* ordered In0.5Al0.5Sb (P-4m2, #115): r2SCAN+rVV10 calculated density 5.03 g/cm^3, decomposition energy ΔE_d (compound minus competing phases) 8 meV per atom, E_coh 3.19 eV per atom
* YCsSe2 (R-3m, #166): r2SCAN+rVV10 calculated density 4.93 g/cm^3, decomposition energy ΔE_d (compound minus competing phases) -88 meV per atom, E_coh 4.68 eV per atom
* RuYSi (P4/nmm, #129): r2SCAN calculated density 6.30 g/cm^3, decomposition energy ΔE_d (compound minus competing phases) -29 meV per atom, E_coh 5.91 eV per atom, DOS at the Fermi level 0.58 per eV per atom
* ZnNi5Fe4 (C2/m, #12): r2SCAN calculated density 8.55 g/cm^3, decomposition energy ΔE_d (compound minus competing phases) 35 meV per atom, E_coh 4.44 eV per atom, DOS at the Fermi level 0.66 per eV per atom
* MoBa15P48 (P1, #1): r2SCANh calculated density 3.76 g/cm^3, decomposition energy ΔE_d (compound minus competing phases) 74 meV per atom
* Ga3Fe2Mn (Cmmm, #65): r2SCAN calculated density 7.86 g/cm^3, decomposition energy ΔE_d (compound minus competing phases) 9 meV per atom, E_coh 3.67 eV per atom, DOS at the Fermi level 0.43 per eV per atom
* LiGdMo2O8 (P2/c): r2SCAN calculated density 5.45 g/cm^3, decomposition energy ΔE_d (compound minus competing phases) 20 meV per atom, E_coh 5.87 eV per atom; vs experiment: LiGdMo2O8 (scheelite, I41/a): density 5.25 g/cm³ (single crystal, X-ray)
* ZnLiKTe2 (I-4m2, #119): r2SCAN calculated density 4.24 g/cm^3, decomposition energy ΔE_d (compound minus competing phases) -11 meV per atom, E_coh 2.70 eV per atom
* PdGaSn (F-43m): r2SCAN+rVV10 calculated density 8.28 g/cm^3, decomposition energy ΔE_d (compound minus competing phases) 47 meV per atom, E_coh 4.02 eV per atom, DOS at the Fermi level 0.31 per eV per atom
* CaSiO3 (P212121): r2SCAN calculated density 2.99 g/cm^3, decomposition energy ΔE_d (compound minus competing phases) 80 meV per atom, E_coh 6.25 eV per atom; vs experiment: CaSiO3 (wollastonite, P-1): density 2.85 g/cm³ (mineral specific gravity)
* α-cadmium(II) sulfate (Pmn21, #31): r2SCAN calculated density 4.71 g/cm^3, decomposition energy ΔE_d (compound minus competing phases) -92 meV per atom, E_coh 4.10 eV per atom; vs experiment: density 4.69 g/cm³ (293 K)
* Sc5Ge2Sb2 (Cmce): r2SCAN+rVV10 calculated density 5.20 g/cm^3, decomposition energy ΔE_d (compound minus competing phases) -21 meV per atom, E_coh 4.91 eV per atom, DOS at the Fermi level 0.76 per eV per atom